Simulation summary

| crystal | symmetry | method | V(300 K) from PBEsol including phonons [A^3/atom] |
|---|---|---|---|
| ordered Ga0.25Al0.75 | Pm-3m | PBEsol, at 300 K with vibrations | 16.79 |